Simulation summary

transition-state theory on rev-vdW-DF2//r2SCAN+rVV10 predicts that the reaction Ru(EtCp)2 → C14H17Ru* + H* (by C-H scission; Ru(EtCp)2 = bis(ethylcyclopentadienyl)ruthenium) at a full inhibitor layer of trichloro(propyl)silane (bound by Si(nPr)Cl3 → SiC3H7Cl* + 2 Cl*; 1.3 per nm²), less one molecule per cell, on Ru(0001) (clean surface) (supercell area 1.57 nm², p_gas = 10 Pa) (remark: not checked against measurements; with estimated vibrations) has a Arrhenius activation energy of the reaction from the adsorbed state (250 °C) of 0.37 eV, a log10 of the rate constant of the reaction from the adsorbed state in s⁻¹ (250 °C) of 9.5, a log10 of the reverse rate constant in s⁻¹ (250 °C) of 7.0 and a log10 of the reaction probability per collision (250 °C) of 0.0.